Computed values

Task: estimate the PBEsol result for the (100) surface of YVO3 (Pnma) (11.2 Å film).
Answer: surface formation energy 1.45 J m-2

Q: What does optPBE-vdW give for BaAu2GeTe4(010) (I222, #23) (4.0 Å film) (remark: doubtful: it includes the strain energy of another functional's geometry)?
A: The surface formation energy is 0.26 J m-2.

Task: estimate the r2SCAN+SOC result for La5AgIn4(101) (P4/mmm, #123) (10.9 Å film) (remark: doubtful: it includes the strain energy of another functional's geometry).
Answer: surface formation energy 1.07 J m-2

Q: What does PBEsol give for InGeO3(10-10) (P-31m, #162) (4.6 Å film)?
A: The surface formation energy is 1.01 J m-2.

Q: What does PBEsol give for the (101) surface of SrSc2In3 (P4/mmm) (3.5 Å film)?
A: The surface formation energy is 1.17 J m-2.

Task: estimate the PBEsol result for TiAuAl(11-20) (P-6m2, #187) (6.5 Å film).
Answer: surface formation energy 1.83 J m-2

Task: estimate the r2SCAN result for CuCN2(100) (Cmcm, #63) (7.4 Å film).
Answer: surface formation energy 0.80 J m-2

Task: estimate the GAM result for MoPt4(100) (I4/m, #87) (12.4 Å film) (remark: doubtful: it includes the strain energy of another functional's geometry).
Answer: surface formation energy 2.38 J m-2

Task: estimate the r2SCAN+rVV10+SOC result for Cs2Al2P2S(010) (C2/m, #12) (9.9 Å film) (remark: doubtful: it includes the strain energy of another functional's geometry).
Answer: surface formation energy 0.57 J m-2

Task: estimate the r2SCAN+SOC result for IrPdSi2(110) (P2_1/m, #11) (8.8 Å film) (remark: doubtful: it includes the strain energy of another functional's geometry).
Answer: surface formation energy 1.97 J m-2

Task: estimate the PBEsol+D3 result for CsAuTeSe2(001) (C2/c, #15) (10.9 Å film) (remark: doubtful: it includes the strain energy of another functional's geometry).
Answer: surface formation energy 0.27 J m-2

Q: What does r2SCAN give for the (100) surface of Ga4AlPSb4 (Imm2) (8.5 Å film)?
A: The surface formation energy is 0.60 J m-2.

Q: What does HISS give for the (11-20) surface of MgHg2Zn2Te5 (R3m) (8.9 Å film) (remark: doubtful: it includes the strain energy of another functional's geometry)?
A: The surface formation energy is 0.23 J m-2.

Task: estimate the r2SCAN+SOC result for the (10-10) surface of Sc3Au2CuZn3 (P-62m) (6.1 Å film) (remark: doubtful: it includes the strain energy of another functional's geometry).
Answer: surface formation energy 1.60 J m-2

Task: estimate the PBEsol result for TaNbO5(010) (P2_1/m, #11) (7.7 Å film).
Answer: surface formation energy 0.67 J m-2

Q: What does r2SCAN give for Ag8Ge(100) (I4/mmm, #139) (17.2 Å film)?
A: The surface formation energy is 1.02 J m-2.